When trigonal ordered BeCd₀.₂₅Zn₀.₇₅Se₂ in P3m1 is calculated with PBEsol0, the theoretical minimum direct band gap is 3.127 eV.

We ran HSE06 on trigonal TiAlC₂ in P3m1 (in the WAlC₂ lattice) and found that its magnetization M is 0.25 μ_B/atom.